Calculated properties

compound, space group, system, method, remark, ²⁷Al Fermi contact coupling A_iso [MHz], ²⁷Al dipolar hyperfine coupling b (A_∥ = a_iso + 2b) [MHz]
2H-aluminium nitride, -, "native nitrogen interstitial, charge +1, spin 1, about Cs symmetry, nucleus: Al with 4 N at 1.84 to 1.90 Å, 1.9 Å from the atom with the most spin", HSE06, the isotropic part lacks core polarization, 23.4, 4.56
alpha-aluminum(III) oxide, -, "chromium at the aluminum position, charge 0, spin 3/2, about C3 symmetry, nucleus: Al with 6 O at 1.84 to 1.98 Å, 3.26 Å from the atom with the most spin, mean of 3 alike", PBEsol on HSE06 geometries, the isotropic part lacks core polarization, 4.03, 0.71
low quartz (silicon(IV) oxide), -, "aluminum at the silicon position adjacent to interstitial fluorine, charge +1, spin 1/2, about C1 symmetry, nucleus: Al with 4 O at 1.66 to 1.86 Å, part of the defect, 1.74 Å from the atom with the most spin", PBEsol on HSE06 geometries, "a lower, rearranged state exists; HSE06, which gave the structure, may spread the hole too far; the isotropic part lacks core polarization", -20.1, 0.55
c-elemental silicon, -, "aluminum–vacancy pair, charge -1, spin 1, about D3d symmetry, nucleus: Al with 6 Si at 2.74 to 2.76 Å, part of the defect, 2.74 Å from the atom with the most spin", PBEsol on HSE06 geometries, the ground state is unsure; the isotropic part lacks core polarization, -25.5, 0.31
β-Ga2O3, C2/m, "Al on Ga's site next to interstitial O, charge +1, spin 1/2, on the Ga site with 6 O at a mean 2.00 Å, about C1 symmetry, nucleus: Al with 6 O at 1.84 to 1.98 Å, part of the defect, 1.91 Å from the atom with the most spin", r²SCAN on HSE06 geometries, the isotropic part lacks core polarization, -6.51, 1.41
carbon, Fd-3m, "substitutional aluminum atom, charge 0, spin 1/2, about C3v symmetry, nucleus: Al with 4 C at 1.77 to 1.84 Å, part of the defect, 1.84 Å from the atom with the most spin", HSE06, the isotropic part lacks core polarization, -43.6, 24.4
monoclinic HfO2, P21/c, "Al on Hf's site next to F on O's site, charge +1, spin 1/2, on the O site with 3 Hf at a mean 2.08 Å, about C1 symmetry, nucleus: Al with 5 O at 1.84 to 2.00 Å, part of the defect, 2.91 Å from the atom with the most spin", r²SCAN on HSE06 geometries, "a lower, rearranged state exists; the isotropic part lacks core polarization", -4.28, 0.41